1. α-BeO4S, at a pressure of 1.5 GPa: PBEsol (remark: without LO-TO splitting) highest phonon wavenumber at q = 0 (without LO–TO splitting) 1117 cm-1
2. Nb-Au-Li compound NbAuLi (space group Cmme, No. 67), at a pressure of 3 GPa: r²SCAN (remark: without LO-TO splitting) highest phonon wavenumber at q = 0 (without LO–TO splitting) 411 cm-1
3. Ag2CsO8P2Sc (space group P-3m1, No. 164): HSE12 (remark: without LO-TO splitting) highest phonon wavenumber at q = 0 (without LO–TO splitting) 1168 cm-1
4. yttrium platinum phosphide YPtP (space group P-6m2, No. 187): PBEsol (remark: without LO-TO splitting) highest phonon wavenumber at q = 0 (without LO–TO splitting) 328 cm-1
5. ordered Ta0.75Nb0.25Se2 (space group R-3m, No. 166): HSE06+D3(BJ) (remark: without LO-TO splitting) highest phonon wavenumber at q = 0 (without LO–TO splitting) 310 cm-1
6. Br2CdCl2K2 (space group C2/m, No. 12), -2.25% (001) biaxial strain: LDA (remark: without LO-TO splitting) highest phonon wavenumber at q = 0 (without LO–TO splitting) 236 cm-1
7. F (space group R-3m), at 1.5 GPa: r2SCAN+D3(BJ) (remark: without LO-TO splitting) highest phonon wavenumber at q = 0 (without LO–TO splitting) 1034 cm-1
8. lutetium scandium gallium sulfide LuScGa4S8 (space group C2/m, No. 12): PET-MAD-S 1.6 (machine-learned potential) (remark: without LO-TO splitting) highest phonon wavenumber at q = 0 (without LO–TO splitting) 335 cm-1
9. Al2BInP4 (space group Amm2, No. 38): PBEsol (remark: without LO-TO splitting) highest phonon wavenumber at q = 0 (without LO–TO splitting) 591 cm-1
10. sodium cerium osmium hydride NaCeOsH6 (space group F-43m, No. 216), at a pressure of 8 GPa: PBEsol (remark: without LO-TO splitting) highest phonon wavenumber at q = 0 (without LO–TO splitting) 1896 cm-1
11. IrPdCuAl (space group F-43m): LDA (remark: without LO-TO splitting) highest phonon wavenumber at q = 0 (without LO–TO splitting) 306 cm-1
12. W2Ru5Ir (space group Amm2): PET-OMAD-S (machine-learned potential) (remark: without LO-TO splitting) highest phonon wavenumber at q = 0 (without LO–TO splitting) 257 cm-1
13. ordered In0.5Ga0.5As (space group Pmn2_1, No. 31): PBEsol (remark: without LO-TO splitting) highest phonon wavenumber at q = 0 (without LO–TO splitting) 250 cm-1
14. barium iridium oxide Ba3IrO6 (space group C2/m, No. 12): MACE-MPA-0 (machine-learned potential) (remark: not the ground state; without LO-TO splitting) highest phonon wavenumber at q = 0 (without LO–TO splitting) 657 cm-1
15. hcp Al (space group P63/mmc), +2.4% shear strain between [1-100] and [0001]: HSE06 (remark: without LO-TO splitting) highest phonon wavenumber at q = 0 (without LO–TO splitting) 309 cm-1
16. AuSn2Sb (space group R-3m): r²SCAN (remark: without LO-TO splitting) highest phonon wavenumber at q = 0 (without LO–TO splitting) 122 cm-1